Computed values

With r²SCAN on r²SCAN+rVV10 geometries, we obtain for a C atom (bonded to 3 F and C) of intact adsorbed CF3COOH on hydroxylated monoclinic ZrO2 (-111) facet with 4.5 μ-OH groups per nm² (surface concentration Γ = 0.75 nm⁻²) (remark: at best metastable, as a reacted form is lower; a bond of the surface opens) a Bader charge of C (ground state) of 1.83 e, a Bader charge of C (with the core hole, counting its charge) of 0.92 e and an adsorbate's gain of Bader electrons with the core hole (which overstates the charge transfer) of 0.22.

Calculations on a C atom (in CO; bonded to O, and to 3 Ti of the surface) of the adsorbed product of the step CoCp(CO)2 → Co(C5H5)(CO)* + CO* on bare Ti(0001) (coverage 0.84 per nm²) with r²SCAN on r²SCAN+rVV10 geometries (remark: the product may have lower forms) yield a Bader charge of C (ground state) of -0.64 e, a Bader charge of C (with the core hole, counting its charge) of -0.90 e and an adsorbate's gain of Bader electrons with the core hole (which overstates the charge transfer) of 0.91.

Calculations on a C atom (in a molecule with no bond to the surface; bonded to 3 H and C) of intact adsorbed HexSH on Si(100)-(2×1):H,OH with one of each on every dimer and all OH along the same edge of the row (surface concentration Γ = 0.85 nm⁻²) with r²SCAN on r²SCAN+rVV10 geometries (remark: the surface is metastable, as it has a lower form) yield a Bader charge of C (ground state) of 0.07 e, a Bader charge of C (with the core hole, counting its charge) of -1.09 e and an adsorbate's gain of Bader electrons with the core hole (which overstates the charge transfer) of 0.05.

Calculations on a C atom (in C3H9ClSbSiTe; bonded to 3 H and Si; one of 3 alike) of the adsorbed product of the step O-SbCl2* + Te(SiMe3)2 → O-SbCl(Te(SiMe3))* + SiMe3Cl (earlier: SbCl3 binds at O-H and loses Cl as HCl) on α-cristobalite SiO2(101) surface with 4.9 single silanol groups per nm² (surface concentration Γ = 0.61 nm⁻²) with r²SCAN on r²SCAN+rVV10 geometries (remark: the product may have lower forms; less sure, as electrons probably drifted into a level that the hole pulls down) yield a Bader charge of C (with the core hole, counting its charge) of -1.41 e and an adsorbate's gain of Bader electrons with the core hole (which overstates the charge transfer) of 0.09.

Calculations on a C atom (bonded to H, O and 2 C; one of 4 alike) of intact adsorbed Ti(OiPr)4 on hydroxylated monoclinic HfO2 (-111) facet with 2.3 terminal OH and 2.3 μ-OH groups per nm² (surface concentration Γ = 0.57 nm⁻²) with r²SCAN on r²SCAN+rVV10 geometries yield a Bader charge of C (ground state) of 0.53 e, a Bader charge of C (with the core hole, counting its charge) of -0.53 e, an adsorbate's gain of Bader electrons with the core hole (which overstates the charge transfer) of 0.14 and a range of the initial-state C 1s shifts over the like atoms (highest less lowest) of 0.35 eV.

With r²SCAN on r²SCAN+rVV10 geometries, we obtain for a C atom (in a molecule with no bond to the surface; bonded to H and 2 C; one of 5 alike) of intact adsorbed PhSH on hydroxylated α-Al2O3(0001) surface with 15.3 bridging OH groups per nm² (surface concentration Γ = 0.73 nm⁻²) a Bader charge of C (ground state) of -0.01 e, a Bader charge of C (with the core hole, counting its charge) of -1.22 e and an adsorbate's gain of Bader electrons with the core hole (which overstates the charge transfer) of 0.08.

With r²SCAN on r²SCAN+rVV10 geometries, we obtain for a C atom (in C11H10Co2O5; bonded to 2 C and 2 Co) of the adsorbed product of the step CCTBA → CO* + C11H10Co2O5* (CCTBA dissociates at its Co-C bond) on pristine Pt(111) (surface concentration Γ = 0.94 nm⁻²) (remark: the program warned about the relaxation's electronic state; the product may have lower forms) a Bader charge of C (ground state) of -0.23 e, a Bader charge of C (with the core hole, counting its charge) of -1.14 e and an adsorbate's gain of Bader electrons with the core hole (which overstates the charge transfer) of 0.96.

Calculations on a C atom (bonded to 3 H and N; one of 8 alike) of intact adsorbed Sn(NMe2)4 on pristine Cu(111) (surface concentration Γ = 0.67 nm⁻²) with r²SCAN on r²SCAN+rVV10 geometries (remark: partly dissociated, with a bond stretched by over 18%; at best metastable, as a reacted form is lower; a charge-transfer final state, so the main line may lie higher) yield a Bader charge of C (with the core hole, counting its charge) of -0.76 e and an adsorbate's gain of Bader electrons with the core hole (which overstates the charge transfer) of 0.61.

Calculations on the P_Si-As_Si associate in 4H-SiC (P63mc) (4H, charge 0, sites Si[4 C, 1.88–1.89 Å] and Si[4 C, 1.89–1.90 Å]) with DFT (r2SCAN) yield a Bader charge of C (one atom 1.4 Å from the defect's centre) of -2.38 e, a Bader charge of C (one atom 2.1 Å from the defect's centre) of -2.36 e, a Bader charge of C (mean over 2 atoms 2.6 Å from the defect's centre) of -2.31 e, a Bader charge of Si (mean over 2 atoms 2.6 Å from the defect's centre) of 2.75 e, a Bader charge of C (mean over 2 atoms 3.0 Å from the defect's centre) of -2.53 e and a Bader charge of C (one atom 3.4 Å from the defect's centre) of -2.35 e.

Calculations on a C atom (bonded to 3 H and N; one of 6 alike) of intact adsorbed HfCp(NMe2)3 on bare hexagonal La2O3(0001) (coverage 0.83 per nm²) with r²SCAN on r²SCAN+rVV10 geometries yield a Bader charge of C (ground state) of 0.37 e and a range of the initial-state C 1s shifts over the like atoms (highest less lowest) of 0.17 eV.

With r²SCAN on r²SCAN+rVV10 geometries, we obtain for a C atom (bonded to 2 H and 2 C; one of 2 alike) of intact adsorbed (benzene)(1,3-cyclohexadiene)ruthenium on pristine Ru(0001) (surface concentration Γ = 0.99 nm⁻²) (remark: partly dissociated, with a bond stretched by over 18%) a Bader charge of C (ground state) of 0.06 e.

With r²SCAN on r²SCAN+rVV10 geometries, we obtain for a C atom (bonded to 3 H and O; one of 3 alike) of intact adsorbed Si(nPr)(OMe)3 on bare (100) face of TiN (surface concentration Γ = 0.56 nm⁻²) (remark: the hole is probably overscreened in this small cell) a Bader charge of C (with the core hole, counting its charge) of -0.61 e and an adsorbate's gain of Bader electrons with the core hole (which overstates the charge transfer) of 0.54.